DFT results

According to DFT (LDA), a (1 1 0) slab of HfSiO4 (hafnium orthosilicate) (I4_1/amd) (9.3-Å-thick slab) has an ionization energy of 8.07 eV.